Simulation summary

rVV10 predicts that C6H4BCl3N2S (space group C2/m, monoclinic) has a formation energy of -0.30 eV/atom.
DFT-LDA predicts that RbKTiCl6 (space group I-4) (remark: doubtful) has a mean electron effective mass of 2.19 m_e.
DFT (PBEsol) predicts that FHZn (space group Pmn2_1, orthorhombic) (at the lattice parameters of MgHF) has an onset of strong absorption (10 per μm) of 2.935 eV, a reflectance at 589 nm of 17.18 %, a refractive index at 589 nm of 2.416, an extinction coefficient at 589 nm of 0.000, a refractive index at 193 nm of 1.657 and an extinction coefficient at 193 nm of 0.995.
WC predicts that Co2FeTa2 (space group Immm, orthorhombic) has a net magnetic moment of 0.40 μB/atom.
AFQMC predicts that CS2 (space group P4_2/mnm, tetragonal) has a cohesive energy of 4.181 eV/atom.
rVV10 gives C7H5As (space group Pc, monoclinic) a hole mass (harmonic mean over directions) of 1.527 m_e, a shear modulus (Hill average) of 3.13 GPa, a Young's modulus (Hill average) of 8.42 GPa and a Poisson's ratio (Hill average) of 0.346.
r2SCAN+D3(BJ) gives Zr2Sn3Se10 (space group C2/m) (-1.6% uniaxial strain along [010]) an energy relative to the unstrained cell of 2.379 meV/atom and a uniaxial stress, positive in tension of -1.813 GPa.
r2SCAN+D3(BJ) predicts that C7H4F2Se (space group P2_1/m, monoclinic) (at 0.5 gigapascals) (remark: doubtful: the cell isn't fully relaxed) has a volume of 12.8 Å³/atom.